Simulation summary

[DFT (r2SCAN)] Ge1 Sn1 Te2 [P4/mmm, no. 123]: energy relative to the R-3m ordering = 23.32 meV per atom